formula  system  theory  remark  isotropic hyperfine coupling constant of ¹⁷⁷Hf [MHz]  dipolar ¹⁷⁷Hf hyperfine coupling constant T (A∥ = a$_{iso}$ + 2T) [MHz]
m-HfO$_{2}$  C interstitial defect (C$_{i}$), charge +1, spin 1/2, about C1 symmetry, nucleus: Hf with 7 O at 2.03 to 2.22 Å, 3.0 Å from the atom with the most spin  DFT-HSE06  the isotropic part lacks core polarization  33.7  2.07